According to LAK on r2SCAN geometries, an O atom (bonded to 2 In and 2 Ga; 3.00 Å from the defect) at an O vacancy (charge 0; the missing O was bonded to 1 In, 1 Ga and 1 Zn; nearest metals In at 1.4 Å, Ga at 1.6 Å, Zn at 2.3 Å, Zn at 2.8 Å and Zn at 3.0 Å) in InGaZnO4 with an amorphous structure (remark: such values missed their lab check; a learned potential made the glass) has an electric quadrupole coupling constant C_Q of the O-17 nucleus of 2.12 MHz.